DFT results

Compound & Symmetry & Case & Functional & Formation energy with Fermi level at valence band top (charge 0) [eV] \\
\hline
BeSiAsP & #24 & As$_{\mathrm{P}}$ defect, at the chemical potential limit most favorable to the defect & r2SCAN with HSE06 band edges & 0.03 \\